DFT results

Compound, Symmetry, Case, Functional, Remark, Highest zone-center phonon [cm⁻¹]
rhombohedral KBiSe₂, "R3m, No. 160", -, MACE-MPA-0+D3(BJ) (machine-learned potential), without LO-TO splitting, 190
monoclinic Zr₄V₃CrGe₄, "C2/m, No. 12", at 15 GPa, PET-OMAD-S (machine-learned potential), without LO-TO splitting, 343